Within DFT-LDA, the (010) surface of ordered Cd₀.₂Hg₀.₄Zn₀.₄Se [#44] (8.3 Å thick layer) (remark: doubtful: it includes the strain energy of another functional's geometry) is found to have a surface energy γ of 0.38 J/m^2.

The (010) surface of InRh₂Y₂ [#71] (8.7 Å thick layer) was studied in WC (remark: doubtful: it includes the strain energy of another functional's geometry), where its surface energy γ equals 1.67 J/m^2.

Within DFT (PBEsol), the (100) surface of InTa₄ [#12] (20.3 Å thick layer) is found to have a surface energy γ of 3.44 J/m^2.

Within DFT (PBEsol), the (11-20) surface of HfTeH2 [R3m] (10.6 Å film) is found to have a surface energy γ of 0.79 J/m^2.